Al<sub>5</sub>RhTi<sub>2</sub> in #12; DFT (r2SCAN); N(E) within ~0.2 eV of E<sub>F</sub> 0.522 states/eV per atom; Hill-averaged shear modulus G<sub>H</sub> 64.34 GPa; VRH Young's modulus 165.8 GPa; Voigt-Reuss-Hill Poisson ratio ν<sub>VRH</sub> 0.288; polycrystalline longitudinal sound velocity 6.927 km/s; speed of sound (shear waves, polycrystal) 3.779 km/s
β-tungsten monoboride in #63, -0.8% uniaxial strain along [010]; DFT (LDA); N(E) within ~0.2 eV of E<sub>F</sub> 0.398 states/eV per atom; Fermi velocity averaged over the Fermi surface 6.536 10⁵ m/s
Sc3Au2Zn2Sn2 in Cm; vdW-DF3-opt2; N(E) within ~0.2 eV of E<sub>F</sub> 0.562 states/eV per atom
NiCo<sub>3</sub>Ru<sub>3</sub> in #107; DFT (PBEsol); N(E) within ~0.2 eV of E<sub>F</sub> 1.363 states/eV per atom; spin polarisation near the Fermi level -18.71 %; highest spin moment of any atom 1.204 μ_B
Sc5Co4Pb in P4/mmm; DFT (PBEsol); N(E) within ~0.2 eV of E<sub>F</sub> 0.508 states/eV per atom; spin polarisation near the Fermi level 7.94 %; Hill-averaged shear modulus G<sub>H</sub> 40.84 GPa; VRH Young's modulus 107.2 GPa; single-crystal elastic constant C11 189.1 GPa; single-crystal elastic constant C12 64.03 GPa
MnSeTe in #156; r²SCAN+rVV10; N(E) within ~0.2 eV of E<sub>F</sub> 0.361 states/eV per atom; Fermi velocity averaged over the Fermi surface 5.171 10⁵ m/s; spin polarisation near the Fermi level 63.98 %; Hill-averaged shear modulus G<sub>H</sub> 15.07 GPa; VRH Young's modulus 39.78 GPa; single-crystal elastic constant C11 84.39 GPa
MnCo2Pb in Fm-3m; OFR2; N(E) within ~0.2 eV of E<sub>F</sub> 0.405 states/eV per atom; Fermi velocity averaged over the Fermi surface 5.087 10⁵ m/s; spin polarisation near the Fermi level 46.04 %; highest spin moment of any atom 3.340 μ_B
In4GaN4As in I-4m2; DFT (PBEsol); N(E) within ~0.2 eV of E<sub>F</sub> 0.157 states/eV per atom
SnCu<sub>3</sub> in #194, +4.5% shear strain between [0001] and [11-20]; DFT (r2SCAN); N(E) within ~0.2 eV of E<sub>F</sub> 0.274 states/eV per atom; energy relative to the unstrained structure 6.037 meV/atom; stress in shear 2.887 GPa
CuTiSc<sub>2</sub> in #123, -1.5% uniaxial strain along [001], other dimensions held; DFT (LDA); N(E) within ~0.2 eV of E<sub>F</sub> 1.164 states/eV per atom; Fermi velocity averaged over the Fermi surface 2.427 10⁵ m/s
Ti<sub>3</sub>HfC<sub>2</sub>N<sub>2</sub> in #47, -1% biaxial strain in the (001) plane; DFT (r2SCAN); N(E) within ~0.2 eV of E<sub>F</sub> 0.261 states/eV per atom; energy relative to the unstrained structure 4.159 meV/atom; average in-plane normal stress (+ tensile, − compressive) -6.340 GPa
CaCuO2 in P21/m, at 2 GPa; hybrid DFT (HSE06); N(E) within ~0.2 eV of E<sub>F</sub> 0.161 states/eV per atom
PdNi2AuIn2 in Cmmm; hybrid DFT (HSE06); N(E) within ~0.2 eV of E<sub>F</sub> 0.342 states/eV per atom
Cu<sub>2</sub>W<sub>3</sub>Ta in #65, +3% uniaxial strain along [010]; DFT (r2SCAN); N(E) within ~0.2 eV of E<sub>F</sub> 0.694 states/eV per atom; energy relative to the unstrained structure 11.03 meV/atom; axial stress under uniaxial loading (tensile positive) 8.036 GPa
IrSi<sub>2</sub> in #225; BEEF-vdW; N(E) within ~0.2 eV of E<sub>F</sub> 0.324 states/eV per atom; Fermi velocity averaged over the Fermi surface 8.306 10⁵ m/s; Hill-averaged shear modulus G<sub>H</sub> 18.70 GPa; VRH Young's modulus 54.20 GPa; single-crystal elastic constant C11 190.1 GPa; single-crystal elastic constant C12 170.1 GPa
AlB2-type plutonium diboride in #191, +3% uniaxial strain along [0001]; PBEsol+SOC (remark: not the ground state); N(E) within ~0.2 eV of E<sub>F</sub> 1.368 states/eV per atom; highest spin moment of any atom 3.186 μ_B; maximum absolute m<sub>orb</sub> over all atomic sites 1.702 μ_B